We ran LDA on CsGeBr2Cl (Cm) (remark: doubtful) and found that its atomic volume is 30.3 Å3/atom.